Ba2MnHgS4 [P4/mmm], opposite spins on successive (001) layers / HSE03 / largest spin moment on one atom 4.213 μB
ZrMoCS [P-6m2], P-6m2 order with 0% unlike pairs / PBEsol / volume 14 Å³ per atom
MoO3, two-dimensional structure, in-plane εxx = εyy = +1.5% / PBE0@PBE / calculated smallest direct gap 5.086 eV
hexagonal Ni2In [P63/mmc], at 6 GPa / r2SCAN / calculated band gap 0.0 eV